Simulation summary

| Crystal | Space group | Case | Theory | Remark | Result |
|---|---|---|---|---|---|
| h-boron nitride | - | +0.8% axial strain in the [112̄0] direction | DFT-LDA | - | strain energy Es 1.488 meV/atom; applied uniaxial stress (σ > 0 for tension) 6.943 GPa |
| W2Mo2S5Se3 | P3m1 | -1.5% biaxial strain in the (0001) plane | GFN1-xTB (tight binding) | doubtful: it relaxed to a cell whose proportions differ from the given one's by over 8% | average volume per atom 17.5 Å^3/atom |